Calculations on monoclinic TiTa<sub>2</sub>Nb<sub>2</sub> in C2/m with r²SCAN yield a ratio of the second-largest to the largest principal plasma energy of 0.94, an α<sub>sol</sub> (flat surface) of 32 %, a visible light transmission (VLT) at 10 nm film thickness of 32 %, a plasmonic FOM (−Re ε/Im ε) at 633 nm of 0.44, a R(633 nm) of 56 % and a polarization-dependent reflectance difference (633 nm) of 2 points.
Calculations on CaHfF6 in Fm-3m with a thermal average over PBEsol's bands (fitted to HSE06's, with spin-orbit coupling) yield a valence-band conductivity effective mass based on HSE06 bands of 5.806 mₑ.
Calculations on cubic Rb<sub>3</sub>Pd<sub>4</sub>F<sub>12</sub> in Im-3m with r²SCAN yield a maximum on-site magnetic moment of 0.92 μB, a magnetisation μ<sub>0M</sub> of 0.00 T, a modulus of the electron spin polarization P(E<sub>F</sub>) of 0.00 % and a FM stabilisation energy against the most favourable competing order of -132 meV per magnetic atom.
With r²SCAN, we obtain for LaTiNbO6 in P312 a mass per unit volume of 5.13 g/cm3, an energy relative to the most stable decomposition products of 23 meV per atom and an E<sub>coh</sub> of 6.94 eV atom⁻¹.
In experiments on CoFe2O4 (Fd-3m), the formation enthalpy is -1088.7 kJ/mol (cubic, 298 K). With r²SCAN, we obtain for spinel CoFe2O4 in Fd-3m a ΔE<sub>f</sub> of -1.5 eV atom⁻¹.
Calculations on rhombohedral YHfZr<sub>2</sub>N<sub>4</sub> in R3m with r²SCAN yield a ΔE<sub>f</sub> of -1.9 eV atom⁻¹.
Calculations on β-Ga<sub>2</sub>Se<sub>3</sub> in Cc with GLLB-SC yield a calculated difference between the direct and fundamental band gaps (GLLB-SC) of 0.00 eV.
With HSE06, we obtain for monoclinic Ca<sub>2</sub>MnTiO<sub>6</sub> in P2<sub>1</sub>/c a phonon mean free path at 50% cumulative lattice thermal conductivity at room temperature (BTE, HSE06) of 22.9 nm and a four-phonon scattering rate normalized to the total rate for heat-carrying phonons at room temperature (BTE at the HSE06 level) of 7.9 %.